AuCsSSe2 in C2/c by sX-LDA -> calculated VBM–CBM gap 2.07 eV
AuF2 in Cmce, two-dimensional (2D) nanosheet, 4 layers thick by rVV10 -> calculated VBM–CBM gap 0.00 eV